Calculated properties

(Zn, Si)-codoped w-GaN with Zn on 8.33% and Si on 8.33% of cation sites, (0001)-oriented film at -2% epitaxial strain, biaxial, one Ga$_{40}$Zn$_{4}$Si$_{4}$N$_{48}$ special quasirandom structure, uniform switching through the hexagonal layered (h-BN-type) phase by HSE06 on r²SCAN+rVV10 geometries -> computed band gap (at the transition state) 3.0 eV
polar orthorhombic (Pca21) Hf$_{0.5}$Zr$_{0.5}$O$_{2}$ with Y on 6.25% of the cation sites and Ta on 6.25% of the cation sites, uniform switching through the tetragonal structure, (001) film, ε$_{biax}$ = -2%, one quasirandom Hf$_{14}$Zr$_{14}$Y$_{2}$Ta$_{2}$O$_{64}$ cell by HSE06 on r²SCAN+rVV10 geometries -> computed band gap (at the transition state) 5.4 eV
α-In$_{2}$Se$_{3}$-type monolayer of AlInSe$_{3}$ (Se-Al-Se-In-Se from the bottom), polar form = fourfold metal below, reversed form = fourfold metal above, evaluated at the polar form's lattice by HSE06 on r²SCAN+rVV10 geometries (remark: not checked against measurements) -> computed band gap 2.2 eV
polar orthorhombic (Pca21) HfO$_{2}$ with Mg on 3.12% of the cation sites and Nb on 6.25% of the cation sites, zero pressure, one Hf$_{29}$Nb$_{2}$MgO$_{64}$ SQS by DFT (r2SCAN) (remark: not checked against measurements) -> computed band gap (counting any defect levels) 3.5 eV
(Li, Hf)-codoped w-AlN with Li on 4.17% and Hf on 8.33% of cation sites, fully relaxed, one Al$_{42}$Hf$_{4}$Li$_{2}$N$_{48}$ SQS, uniform switching through the layered hexagonal (P6_3/mmc) structure by HSE06 on r²SCAN+rVV10 geometries -> computed band gap (at the transition state) 3.5 eV
Ba,Ta co-doped antipolar orthorhombic Pbca Hf$_{0.5}$Zr$_{0.5}$O$_{2}$ with 3.12% Ba and 6.25% Ta on the cation sites, zero pressure, one Zr$_{15}$Hf$_{14}$Ta$_{2}$BaO$_{64}$ SQS by HSE06 on r²SCAN+rVV10 geometries (remark: not checked against measurements) -> computed band gap (counting any defect levels) 4.8 eV
antipolar orthorhombic (Pbca) ZrO2 with Ag on 6.25% of the cation sites and compensating vacancies on 4.69% of the O sites, stress-free, one quasi-random Zr30Ag2O61 cell by HSE06 on r²SCAN+rVV10 geometries (remark: not checked against measurements) -> computed band gap (counting any defect levels) 4.0 eV
boron and gadolinium co-doped AlN, hexagonal BN-like polymorph with planarity enforced, 12.5% and 12.5% of cation sites respectively, zero pressure, one Al$_{36}$B$_{6}$Gd$_{6}$N$_{48}$ SQS by r²SCAN+rVV10 (remark: the same calculation in HSE06 missed its lab check; 4f levels left out) -> computed band gap (counting any defect levels) 2.5 eV
magnesium and silicon co-doped Al$_{0.67}$Sc$_{0.33}$N, hexagonal BN-like polymorph with planarity enforced, 8.33% and 8.33% of cation sites respectively, zero pressure, one Al$_{24}$Sc$_{16}$Si$_{4}$Mg$_{4}$N$_{48}$ SQS by HSE06 on r²SCAN+rVV10 geometries (remark: this method missed its lab check) -> computed band gap (counting any defect levels) 2.7 eV
wurtzite AlN with Mg on 25% of the cation sites and V on 12.5% of the cation sites, stress-free, one quasi-random Al30Mg12V6N48 cell by r²SCAN+rVV10 (remark: the same calculation in HSE06 missed its lab check) -> computed band gap (counting any defect levels) 0.5 eV
polar orthorhombic (Pca21) HfO$_{2}$ with Sc on 6.25% of the cation sites and Mo on 3.12% of the cation sites, 0 GPa, one Hf$_{29}$Sc$_{2}$MoO$_{64}$ quasirandom supercell, spatially uniform +P to −P switching, cross-plane oxygen motion through Pbcm by HSE06 on r²SCAN+rVV10 geometries -> computed band gap (at the transition state) 3.1 eV
a bilayer of GaSe-type GaInSe2 (Se-In-Ga-Se from the bottom) on ZrSe2 in AbC BaaB stacking, sites lettered from the bottom, anions in capitals, strained to a common lattice by optB86b-vdW (remark: not checked against measurements) -> computed band gap 0.6 eV